DFT results

When Al₃InN₃Sb (Cm) is calculated with r²SCAN (remark: without LO-TO splitting), the top optical phonon is 839 cm⁻¹.

When ordered TiS₁.₂Te₀.₈ (P3m1) is calculated with LDA, the calculated band gap is 0.00 eV.

We ran r2SCAN+D3(BJ) on C4H4N8 (P21/c) (at 6 GPa) and found that its longest distance from N to its first shell of neighbours is 1.364 Å and its change in volume is -18.79 %.

We ran r²SCAN on AgCuHgSe₄Sn (Aem2) and found that its volume is 26.6 Å³ per atom.